Computed values

Formula & Symmetry & Case & Functional & Remark & QE at 213 nm [%] & Bandwidth × quantum efficiency [GHz] \\
\hline
MgHfO₃ & R-3 & wavelength: 213, thickness: 1200, diameter: 40, bias: 3, gap: HSE06, bands: semilocal, hole mobility: 2 & a photodiode's simulation (drift-diffusion from r2SCAN and HSE06, with an input set by hand) & with an input set by hand & 0.00 & 0.00 \\